Calculated properties

[r2SCAN] Si6GeC5 [P31m], Bi incorporated on the Si sublattice (site 2 of 3), 16.7% Bi substitution: cell parameter a = 5.757 angstrom, unit-cell parameter c = 5.493 angstrom, average nearest-neighbor distance at the 4-coordinate dopant site = 2.423 angstrom, relative change in mean atomic volume = 11.76 %
[PBE+D4] SbGaSe2Te [R3m], sheet, N = 3 layers: calculated bandgap energy = 0.00 eV
[PBE] AgTiGe(10-10) surface [P-62m], 17.5 Å thick film: average nearest-neighbor distance = 2.618 angstrom, slab thickness between the outermost nuclei = 15.78 angstrom, closest atom–atom distance = 2.520 angstrom
[MACE-MPA-0 (machine-learned potential)] Sr2Pb2ZrSnTi2O12 [I4mm]: highest Γ-point phonon frequency of the simulation cell = 783.8 cm^-1
[HSE06] Al5P4As(100) surface [I-4], 13.2 Å thick film: calculated bandgap energy = 1.04 eV
[PBE+SOC] lanthanum metal, (0001) film, ≈9 Å thick, La → Y substitution at the outermost La sites: work function = 3.30 eV
[PBE] Sc2GaAlN4(110) surface [P4/mmm], 6.5 Å thick film (remark: doubtful: it includes the strain energy of another functional's geometry): surface energy = 0.89 J m⁻²
[MACE-MPA-0 (machine-learned potential)] LuTiSi [P4/nmm], neutral Si-on-Ti antisite defect, 24-atom cell, chemical potentials of the pure elements: formation energy E_f = 0.10 eV